Simulation summary

- Bi1 K1 Te2 (R-3m), +0.8% (0001) biaxial strain: WC electron effective mass 0.14 mₑ
- O6 Si2 Sn1 (C222), at the lattice parameters of GeSi2O6: PBE electron effective mass 0.64 mₑ